Computed values

* Zn₀.₄₃Sn₀.₄Hf₀.₁₇O₁.₅₇ glass: r2SCAN+rVV10 (remark: a learned potential made the glass) clamped-ion relative permittivity 4.29, static dielectric constant 16.8
* B₀.₄₅N₀.₄₅C₀.₁ glass (mass density 1.925 g cm⁻³): r2SCAN+rVV10 (remark: a learned potential made the glass) clamped-ion relative permittivity 3.95, static dielectric constant 5.80
* In₀.₅Mg₀.₃W₀.₂O₁.₆₅ glass: r2SCAN+rVV10 (remark: a learned potential made the glass) clamped-ion relative permittivity 3.89, static dielectric constant 15.2
* In₀.₇₅Sn₀.₁₅Ga₀.₁Ox glass: r2SCAN+rVV10 (remark: a learned potential made the glass) clamped-ion relative permittivity 4.43, static dielectric constant 16.6
* silicon aluminum oxynitride glass (Al/(Si+Al) = 0.1, N/(N+O) = 0.2): r2SCAN+rVV10 (remark: a learned potential made the glass) clamped-ion relative permittivity 2.61, static dielectric constant 5.29
* boron silicon oxynitride glass (Si/(B+Si) = 0.4, N/(N+O) = 0.15): r2SCAN+rVV10 (remark: a learned potential made the glass) clamped-ion relative permittivity 2.33, static dielectric constant 3.90
* O-In-Ga glass (20 at.% In and 20 at.% Ga, balance O): r2SCAN+rVV10 (remark: a learned potential made the glass) clamped-ion relative permittivity 4.03, static dielectric constant 14.9
* Ti₀.₃₅Si₀.₃₃Nb₀.₃₂O₂.₁₆ glass: r2SCAN+rVV10 (remark: a learned potential made the glass) clamped-ion relative permittivity 3.73, static dielectric constant 13.4
* As₀.₃₅Sb₀.₃₁Se₀.₂₁Te₀.₁₃ glass: r2SCAN+rVV10 (remark: a learned potential made the glass) clamped-ion relative permittivity 17.5, static dielectric constant 32.8
* hafnium lutetium silicon oxynitride glass (Lu/(Hf+Lu+Si) = 0.39, Si/(Hf+Lu+Si) = 0.11, N/(N+O) = 0.13): r2SCAN+rVV10 (remark: a learned potential made the glass) clamped-ion relative permittivity 4.33, static dielectric constant 18.0
* silicon aluminum oxynitride glass (Al/(Si+Al) = 0.42, N/(N+O) = 0.47): r2SCAN+rVV10 (remark: a learned potential made the glass) clamped-ion relative permittivity 3.29, static dielectric constant 8.69
* silicon zirconium lanthanum oxynitride glass (Zr/(Si+Zr+La) = 0.19, La/(Si+Zr+La) = 0.15, N/(N+O) = 0.31): r2SCAN+rVV10 (remark: a learned potential made the glass) clamped-ion relative permittivity 3.61, static dielectric constant 11.3
* Sn₀.₂₉In₀.₂₈Zn₀.₂₅Ga₀.₁₈O₁.₅₂ glass: r2SCAN+rVV10 (remark: a learned potential made the glass) clamped-ion relative permittivity 4.21, static dielectric constant 15.0
* amorphous Sn57Ga23Ge20 oxide: r2SCAN+rVV10 (remark: a learned potential made the glass) clamped-ion relative permittivity 3.87, static dielectric constant 13.3
* Hf₀.₃₆Ta₀.₂₉Al₀.₁₈Zr₀.₁₇O₂.₀₆ glass: r2SCAN+rVV10 (remark: a learned potential made the glass) clamped-ion relative permittivity 4.24, static dielectric constant 18.0
* amorphous Ge5Se63S32: r2SCAN+rVV10 (remark: a learned potential made the glass) clamped-ion relative permittivity 6.21, static dielectric constant 7.13